Simulation summary

KBeN [Cmce] / DFT-PBEsol / shear modulus (Hill average): 46.13 GPa / Young's modulus (Hill average): 108.1 GPa / Poisson's ratio (Hill average): 0.172 / longitudinal speed of sound in a polycrystal: 6.746 km/s / transverse speed of sound in a polycrystal: 4.247 km/s
Ag3Pb3AuSb [Pmm2] / PET-OMAD-S (machine-learned potential) / energy of formation: 0.08 eV/atom